DFT results

[transition-state theory on rev-vdW-DF2//r²SCAN+rVV10] a-Al2O3 (7.2 OH/nm²), reaction O-[C4H12NSi]* + MoCl5 → O-MoCl4* + [C4H12NSi]Cl at a full inhibitor layer of bis(dimethylamino)dimethylsilane (bound by SiMe2(NMe2)2 + H* → SiC4H12N* + C2H7N; 1.8 per nm²), less one molecule per cell,, cell footprint 1.11 nm², gas pressure set to 10 Pa (remark: not checked against measurements; an unconfirmed saddle; one patch of a glass that a learned potential made; other bonds change too; the slab has a lower form; with estimated vibrations): log10 of the rate constant of the reaction from the adsorbed state in s⁻¹ (400 °C) = 7.0
[r²SCAN + Landauer transport] antiphase boundary on (0 1 1) with displacement vector 1/2[1 0 0] in fluorite AuAl2 (remark: this method missed its lab check on pure metals' clean boundaries): specific resistance = 0.630 fΩ m², mean electron reflection probability = 31.1 %, Landauer conductance per area = 0.4934 ×10¹⁵ S/m²